Simulation summary

Within DD-RSH-CAM, Ru substituting for Bi in rhombohedral Bi₂Te₃ (R3̄m, no. 166) is found to have a r_min(Ru–Te), charge state q = 0 of 2.71 angstrom, a Ru dopant offset from the lattice site at q = 0 of 0.32 angstrom, a r_min(Ru–Te), charge state q = -1 of 2.68 angstrom and a Ru dopant offset from the lattice site at q = -1 of 0.31 angstrom.